Simulation summary

[HSE06 on r2SCAN geometries] amorphous In-Zn-O with In:Zn = 2:1, O atom (bonded to 3 In; 3.87 Å from the defect) at interstitial H (charge -1; as H on metal; nearest metals In at 1.8 Å, In at 1.9 Å, In at 3.0 Å, In at 3.4 Å and Zn at 3.7 Å) (remark: such values missed their lab check; a learned potential made the glass; usually not the lowest form at this charge; includes a lasting rearrangement of the glass): NQCC C_Q for ¹⁷O = 3.88 MHz
[HSE06 on r2SCAN geometries] amorphous Ga-Zn oxide (Ga:Zn = 1:1), O atom (bonded to 2 Ga and 1 Zn; 2.10 Å from the defect) at interstitial H (charge +1; as a hydroxyl; nearest metals Zn at 2.4 Å, Ga at 2.4 Å, Zn at 2.4 Å, Ga at 2.6 Å and Zn at 3.0 Å) (remark: such values missed their lab check; a learned potential made the glass): NQCC C_Q for ¹⁷O = 4.46 MHz
[HSE06 on r2SCAN geometries] amorphous InGaZnO_x (In/Ga/Zn molar ratio 5/1/6), O atom (bonded to 2 In and 2 Zn; 2.45 Å from the defect) at interstitial H (charge +1; as a hydroxyl; nearest metals Zn at 2.5 Å, Zn at 2.5 Å, Zn at 2.5 Å, Zn at 2.6 Å and Zn at 2.8 Å) (remark: such values missed their lab check; a learned potential made the glass; includes a lasting rearrangement of the glass): NQCC C_Q for ¹⁷O = -2.00 MHz
[r²SCAN] amorphous In-Ga-O with In:Ga = 2:1, O atom (bonded to 3 In and 1 Ga; 3.49 Å from the defect) at interstitial H (charge -1; as a hydroxyl; nearest metals Ga at 2.4 Å, In at 2.5 Å, In at 2.7 Å, In at 2.7 Å and In at 2.8 Å) (remark: such values missed their lab check; a learned potential made the glass; metals trap two of the electrons, and in HSE06 such forms are almost never as stable as charge +1; the sign means little, as η is near 1): NQCC C_Q for ¹⁷O = 1.48 MHz, quadrupolar asymmetry parameter ηQ = 0.90
[LAK on r2SCAN geometries] amorphous In-Ga-O with In:Ga = 1:5, O atom (bonded to 1 In and 2 Ga; 3.88 Å from the defect) at interstitial H (charge +1; as a hydroxyl; nearest metals Ga at 2.4 Å, Ga at 2.5 Å, In at 2.5 Å, Ga at 2.7 Å and Ga at 3.3 Å) (remark: such values missed their lab check; a learned potential made the glass): NQCC C_Q for ¹⁷O = 4.03 MHz
[LAK on r2SCAN geometries] amorphous Ga-Zn-O with Ga:Zn = 1:2, O atom (bonded to 1 Ga and 3 Zn; 2.92 Å from the defect) at an O vacancy holding one H (charge -1; as H on metal; the missing O was bonded to 2 Ga and 1 Zn; nearest metals Zn at 1.8 Å, Ga at 1.9 Å, Ga at 2.1 Å, Zn at 2.7 Å and Ga at 3.4 Å) (remark: such values missed their lab check; a learned potential made the glass; metals trap two of the electrons, and in HSE06 such forms are almost never as stable as charge +1): NQCC C_Q for ¹⁷O = -1.48 MHz
[HSE06 on r2SCAN geometries] amorphous InGaZnO_x (In/Ga/Zn molar ratio 3/1/1), O atom (bonded to 3 In and 1 Zn; 3.88 Å from the defect) at an O vacancy with one H 3.6 Å away (charge -1; as H on metal; the missing O was bonded to 3 In; the metals nearest to the vacant site are Ga at 1.7 Å, In at 1.7 Å, In at 2.3 Å, In at 3.1 Å and In at 3.1 Å) (remark: such values missed their lab check; a learned potential made the glass; it may ionize in a larger cell; metals trap two of the electrons, and in HSE06 such forms are almost never as stable as charge +1): NQCC C_Q for ¹⁷O = -2.15 MHz
[HSE06 on r2SCAN geometries] amorphous Ga2O3, O atom (bonded to 3 Ga; 3.19 Å from the defect) at interstitial H (charge +1; as a hydroxyl; nearest metals Ga at 2.4 Å, Ga at 2.4 Å, Ga at 2.5 Å, Ga at 2.5 Å and Ga at 2.6 Å) (remark: such values missed their lab check; a learned potential made the glass): NQCC C_Q for ¹⁷O = 5.10 MHz
[r²SCAN] amorphous In-Ga-O with In:Ga = 3:1, O atom (bonded to 4 In; to 3 In without the defect; 3.65 Å from the defect) at an O vacancy with one H 3.2 Å away (charge -1; as H on metal; the missing O was bonded to 4 In; the metals nearest to the vacant site are In at 1.8 Å, In at 1.8 Å, In at 2.4 Å, In at 3.8 Å and In at 3.8 Å) (remark: such values missed their lab check; a learned potential made the glass; metals trap two of the electrons, and in HSE06 such forms are almost never as stable as charge +1): NQCC C_Q for ¹⁷O = -3.70 MHz, quadrupolar asymmetry parameter ηQ = 0.77
[LAK on r2SCAN geometries] amorphous In-Ga-O with In:Ga = 1:2, O atom (bonded to 1 In and 3 Ga; 2.86 Å from the defect) at an O vacancy holding two H (charge 0; as two H on metals; the missing O was bonded to 2 In and 1 Ga; nearest metals Ga at 1.9 Å, Ga at 2.7 Å, In at 2.9 Å, Ga at 3.2 Å and In at 3.3 Å) (remark: such values missed their lab check; a learned potential made the glass): NQCC C_Q for ¹⁷O = -1.86 MHz
[r²SCAN] amorphous In-Ga-Zn oxide (In:Ga:Zn = 1:3:6), O atom (bonded to 1 In and 3 Zn; 2.56 Å from the defect) at an O vacancy (charge +2; the missing O was bonded to 1 Ga and 3 Zn; nearest metals Zn at 2.3 Å, Zn at 2.5 Å, Zn at 2.6 Å, Ga at 2.8 Å and Zn at 3.2 Å) (remark: such values missed their lab check; a learned potential made the glass; includes a lasting rearrangement of the glass): NQCC C_Q for ¹⁷O = -1.56 MHz, quadrupolar asymmetry parameter ηQ = 0.17
[r²SCAN] amorphous InGaZnO_x (In/Ga/Zn molar ratio 4/1/1), O atom (bonded to 3 In and 1 Zn at 2.07 to 2.48 Å), pristine, quenched model 6 (remark: such values missed their lab check; a learned potential made the glass): NQCC C_Q for ¹⁷O = -3.36 MHz, quadrupolar asymmetry parameter ηQ = 0.73
[LAK on r2SCAN geometries] amorphous InGaZnO_x (In/Ga/Zn molar ratio 1/3/2), O atom (bonded to 1 In, 1 Ga and 2 Zn; 3.49 Å from the defect) at interstitial H (charge -1; as H on metal; nearest metals Zn at 1.8 Å, In at 2.0 Å, Zn at 2.0 Å, Ga at 3.1 Å and Zn at 3.6 Å) (remark: such values missed their lab check; a learned potential made the glass; usually not the lowest form at this charge; includes a lasting rearrangement of the glass): NQCC C_Q for ¹⁷O = 3.15 MHz
[LAK on r2SCAN geometries] amorphous InGaZnO_x (In/Ga/Zn molar ratio 1/2/1), O atom (bonded to 2 In and 1 Zn; 2.94 Å from the defect) at an O vacancy holding two H (charge 0; as two H on metals; the missing O was bonded to 2 In, 1 Ga and 1 Zn; nearest metals Zn at 2.1 Å, In at 2.2 Å, Ga at 2.3 Å, In at 2.4 Å and In at 3.3 Å) (remark: such values missed their lab check; a learned potential made the glass): NQCC C_Q for ¹⁷O = 4.31 MHz
[r²SCAN] amorphous Ga-Zn oxide (Ga:Zn = 1:5), O atom (bonded to 1 Ga and 2 Zn; to 1 Ga and 3 Zn without the defect; 3.16 Å from the defect) at an O vacancy (charge +2; the missing O was bonded to 1 Ga and 3 Zn; nearest metals Zn at 2.3 Å, Zn at 2.4 Å, Zn at 2.5 Å, Ga at 3.1 Å and Zn at 3.4 Å) (remark: such values missed their lab check; a learned potential made the glass; includes a lasting rearrangement of the glass; the sign means little, as η is near 1): NQCC C_Q for ¹⁷O = -5.55 MHz, quadrupolar asymmetry parameter ηQ = 0.90
[LAK on r2SCAN geometries] amorphous InGaZnO_x (In/Ga/Zn molar ratio 3/1/2), O atom (bonded to 3 In; 3.02 Å from the defect) at interstitial H (charge -1; as H on metal; nearest metals In at 1.8 Å, Zn at 2.0 Å, Ga at 2.7 Å, In at 2.8 Å and Zn at 2.9 Å) (remark: such values missed their lab check; a learned potential made the glass; usually not the lowest form at this charge; includes a lasting rearrangement of the glass): NQCC C_Q for ¹⁷O = 4.63 MHz
[HSE06 on r2SCAN geometries] amorphous In-Ga-Zn oxide (In:Ga:Zn = 1:1:2), O atom (bonded to 2 In and 2 Zn; to 2 In and 1 Zn without the defect; 1.81 Å from the defect) at an O vacancy (charge +2; the missing O was bonded to 2 In and 2 Zn; nearest metals Zn at 1.8 Å, In at 2.3 Å, In at 2.3 Å, Zn at 2.8 Å and Ga at 3.3 Å) (remark: such values missed their lab check; a learned potential made the glass; the sign means little, as η is near 1): NQCC C_Q for ¹⁷O = 2.52 MHz
[HSE06 on r2SCAN geometries] amorphous In2O3, O atom (bonded to 4 In; 3.28 Å from the defect) at interstitial H (charge +1; as a hydroxyl; nearest metals In at 2.6 Å, In at 2.7 Å, In at 3.1 Å, In at 3.3 Å and In at 3.4 Å) (remark: such values missed their lab check; a learned potential made the glass; includes a lasting rearrangement of the glass): NQCC C_Q for ¹⁷O = -2.00 MHz
[HSE06 on r2SCAN geometries] amorphous In-Ga-O with In:Ga = 1:1, O atom (bonded to 1 In and 3 Ga; 2.65 Å from the defect) at an O vacancy holding one H (charge -1; as H on metal; the missing O was bonded to 3 In and 1 Ga; nearest metals Ga at 1.9 Å, In at 2.4 Å, In at 2.6 Å, In at 2.7 Å and In at 3.1 Å) (remark: such values missed their lab check; a learned potential made the glass; it may ionize in a larger cell; metals trap two of the electrons, and in HSE06 such forms are almost never as stable as charge +1; includes a lasting rearrangement of the glass): NQCC C_Q for ¹⁷O = -1.65 MHz
[r²SCAN] amorphous In-Ga-Zn oxide (In:Ga:Zn = 2:1:3), O atom (bonded to 1 Ga and 3 Zn; 3.19 Å from the defect) at an O vacancy holding one H (charge +1; as H on metal; the missing O was bonded to 2 In and 1 Ga; nearest metals In at 2.1 Å, In at 2.3 Å, Ga at 2.7 Å, Zn at 3.0 Å and Ga at 3.2 Å) (remark: such values missed their lab check; a learned potential made the glass; includes a lasting rearrangement of the glass): NQCC C_Q for ¹⁷O = -3.15 MHz, quadrupolar asymmetry parameter ηQ = 0.44
[HSE06 on r2SCAN geometries] amorphous InGaZnO4 of low density (4.75 g/cm³), O atom (bonded to 1 In, 1 Ga and 1 Zn; 3.00 Å from the defect) at an O vacancy holding two H (charge 0; as two H on metals; the missing O was bonded to 2 In, 1 Ga and 1 Zn; nearest metals In at 2.0 Å, Ga at 2.3 Å, Zn at 2.6 Å, In at 2.6 Å and Zn at 3.5 Å) (remark: such values missed their lab check; a learned potential made the glass; includes a lasting rearrangement of the glass): NQCC C_Q for ¹⁷O = 5.09 MHz
[LAK on r2SCAN geometries] amorphous InGaZnO_x (In/Ga/Zn molar ratio 5/1/3), O atom (bonded to 3 In and 1 Zn; 3.72 Å from the defect) at interstitial H (charge +1; as a hydroxyl; nearest metals Ga at 2.5 Å, In at 2.6 Å, In at 2.6 Å, In at 2.9 Å and In at 3.1 Å) (remark: such values missed their lab check; a learned potential made the glass): NQCC C_Q for ¹⁷O = 1.49 MHz
[LAK on r2SCAN geometries] amorphous InGaZnO_x (In/Ga/Zn molar ratio 2/3/1), O atom (bonded to 2 In and 1 Ga; 3.32 Å from the defect) at an O vacancy holding two H (charge +2; as one H on metal and a hydroxyl; the missing O was bonded to 1 In and 2 Ga; nearest metals Ga at 1.9 Å, In at 2.1 Å, Ga at 2.5 Å, In at 3.1 Å and Ga at 3.5 Å) (remark: such values missed their lab check; a learned potential made the glass): NQCC C_Q for ¹⁷O = 5.07 MHz
[r²SCAN] amorphous InGaZnO_x (In/Ga/Zn molar ratio 3/2/1), O atom (bonded to 3 In and 1 Ga at 1.91 to 2.30 Å), pristine, quenched model 8 (remark: such values missed their lab check; a learned potential made the glass): NQCC C_Q for ¹⁷O = -1.63 MHz, quadrupolar asymmetry parameter ηQ = 0.76